At the r²SCAN level, Zr2Co3Pt (space group R-3m) shows a magnitude of e²qQ/h at the Co site of 34.7 MHz and a highest NQR transition frequency for Co of 7.12 MHz.
At the r²SCAN level, Zr4GeAs (space group P4/mcc) shows a magnitude of e²qQ/h at the Ge site of 62.6 MHz, a highest NQR transition frequency for Ge of 10.4 MHz, an EFG tensor eigenvalue V_zz for As of 17.6 ×10²¹ V/m², an EFG asymmetry parameter η at the As site of 0.00, a magnitude of e²qQ/h at the As site of 132 MHz and a highest NQR transition frequency for As of 66.2 MHz.
At the r²SCAN+rVV10 level, C9H8ClNO3 (space group P-1) shows a magnitude of e²qQ/h at the Cl site of 67.9 MHz and a highest NQR transition frequency for Cl of 34.2 MHz.
At the r²SCAN level, ScCu2In (space group P63/mmc) shows a magnitude of e²qQ/h at the Cu site of 15.1 MHz, a highest NQR transition frequency for Cu of 7.56 MHz, an EFG tensor eigenvalue V_zz for In of -4.74 ×10²¹ V/m², an EFG asymmetry parameter η at the In site of 0.00, a magnitude of e²qQ/h at the In site of 88.4 MHz and a highest NQR transition frequency for In of 14.7 MHz.
According to r²SCAN+rVV10, Bi2ZrS5 (space group Cmcm) has a magnitude of e²qQ/h at the Zr site of 31.5 MHz and a highest NQR transition frequency for Zr of 8.56 MHz.
At the r²SCAN level, HfTa2Ga2 (space group P4/mbm) shows a magnitude of e²qQ/h at the Ta site of 501 MHz, a highest NQR transition frequency for Ta of 105 MHz, an EFG tensor eigenvalue V_zz for Ga of -2.08 ×10²¹ V/m², an EFG asymmetry parameter η at the Ga site of 0.04, a magnitude of e²qQ/h at the Ga site of 8.59 MHz and a highest NQR transition frequency for Ga of 4.30 MHz.
According to r²SCAN+U, Cu3Zn3Te2O12 (space group I213) has a magnitude of e²qQ/h at the Zn site of 28.2 MHz, a highest NQR transition frequency for Zn of 8.43 MHz, an EFG tensor eigenvalue V_zz for Te of 1.02 ×10²¹ V/m² and an EFG asymmetry parameter η at the Te site of 0.00.
According to r²SCAN+rVV10, NaBiIn4S8 (space group R3m) has a magnitude of e²qQ/h at the Bi site of 101 MHz and a highest NQR transition frequency for Bi of 16.9 MHz.